DFT results

bare MgO(100), surface Mg atom (bonded to 5 O, and to N of the adsorbate; 0.1 Å above the adsorbate-free surface's top heavy atom; one of 2 alike) beside intact adsorbed SiH2(NEt2)2, coverage 0.57 per nm²
functional: HSE06 ΔSCF on r2SCAN+rVV10 geometries
remark: its lab check passed, but had no case like this
Mg 2p3/2 core-level shift with respect to the substrate line: 0.62 eV